Computed values

crystal & space group & functional & remark & alloy formation enthalpy from the I4/m parent compounds PbSn4Te5 and PbCd4Te5 [meV/atom] \\
\hline
PbCd2Sn2Te5 & Cm, monoclinic & r2SCAN meta-GGA & doubtful: the cell and its end members may not have kept one structure & 3.520 \\